Simulation summary

At the PET-OMat-S+D3(BJ) (machine-learned potential) level, the (111) Sc₂CrH₆ surface (space group Fm3̄m) (slab thickness = 7.5 Å) shows a surface energy of 1.36 J m-2. At the r2SCAN level, the (010) Ag₂S₃ surface (space group Fdd2) (slab thickness = 12.3 Å) shows a surface energy of 0.20 J m-2. At the SevenNet-0 (machine-learned potential) level, the (100) ZrMn₂B₂ surface (space group I4/mmm) (slab thickness = 10.1 Å) shows a surface energy of 2.72 J m-2. According to PBEsol, the (010) surface of CuFe2S3 (space group Pnma) (9.6 Å film) (remark: doubtful: this method may have relaxed the cell to another structure than the given one) has a surface energy of 0.92 J m-2. At the PBEsol level, the (001) surface of Ti5Mo (space group P-1) (13.2 Å film) shows a surface energy of 1.95 J m-2. According to HSE12, the (11-20) surface of CaYRh4Sn2 (space group P-6m2) (11.1 Å film) (remark: doubtful: it includes the strain energy of another functional's geometry) has a surface energy of 1.34 J m-2. According to LDA, the (101) Mg₂TiAu₃ surface (space group P4/mmm) (slab thickness = 12.1 Å) (remark: doubtful: it includes the strain energy of another functional's geometry) has a surface energy of 1.86 J m-2. At the HSE06 level, the (110) surface of W8Cr (space group I4/mmm) (13.2 Å film) (remark: doubtful: it includes the strain energy of another functional's geometry) shows a surface energy of 3.71 J m-2. At the PET-OMat-S (machine-learned potential) level, the (101̄0) YNiSn surface (space group P6̄2m) (slab thickness = 6.2 Å) shows a surface energy of 1.22 J m-2. According to PET-OMat-S (machine-learned potential), the (110) SrPtIn₄ surface (space group Cmcm) (slab thickness = 8.8 Å) has a surface energy of 0.61 J m-2. According to HSE06, the (110) GeSiC surface (space group I4₁md) (slab thickness = 3.6 Å) (remark: doubtful: it includes the strain energy of another functional's geometry) has a surface energy of 1.43 J m-2. At the PBEsol+SOC level, the (100) CaCo₂P₂ surface (space group P4/nmm) (slab thickness = 3.8 Å) shows a surface energy of 1.29 J m-2. According to SG4, the (010) InAl₂AsSb₂ surface (space group Imm2) (slab thickness = 12.9 Å) (remark: doubtful: it includes the strain energy of another functional's geometry) has a surface energy of 0.61 J m-2. At the r2SCAN level, the (001) Cr₂Hf₂C₃ surface (space group C2/m) (slab thickness = 4.8 Å) (remark: doubtful) shows a surface energy of 2.12 J m-2. According to HSE06, the (110) CsBaIrH₆ surface (space group F4̄3m) (slab thickness = 8.8 Å) has a surface energy of 0.24 J m-2. At the EAM (force field) level, the (010) Ti₂TaMo₆ surface (space group C2/m) (slab thickness = 13.2 Å) shows a surface energy of 2.20 J m-2. According to PBEsol, the (100) CsRbSb₂S₄ surface (space group C2) (slab thickness = 19.7 Å) has a surface energy of 0.19 J m-2. According to HSE06, the (100) Ti₆Ni₂N surface (space group C2/m) (slab thickness = 15.1 Å) (remark: doubtful: it includes the strain energy of another functional's geometry) has a surface energy of 2.49 J m-2. According to LDA, the (100) stannite CuZn₂InS₄ surface (slab thickness = 8.1 Å) (remark: doubtful: it includes the strain energy of another functional's geometry) has a surface energy of 1.22 J m-2. According to HSE06, the (100) Cu₂SiSSe₂ surface (space group Cmc2₁) (slab thickness = 17.0 Å) has a surface energy of 0.10 J m-2. According to HSE06, the (100) LaAg₂Al₂ surface (space group P4/nmm) (slab thickness = 8.8 Å) (remark: doubtful: it includes the strain energy of another functional's geometry) has a surface energy of 1.12 J m-2. According to HSE06, the (100) surface of Pd4AuSn (space group C2/m) (8.4 Å film) (remark: doubtful: it includes the strain energy of another functional's geometry) has a surface energy of 1.30 J m-2. At the PET-OMAD-S (machine-learned potential) level, the (010) ScIn₄N₅ surface (space group Cm) (slab thickness = 3.5 Å) shows a surface energy of 1.27 J m-2. At the HSEsol level, the (101̄0) Sc₃Ru₂Ir surface (space group P3̄m1) (slab thickness = 7.8 Å) (remark: doubtful: it includes the strain energy of another functional's geometry) shows a surface energy of 2.52 J m-2.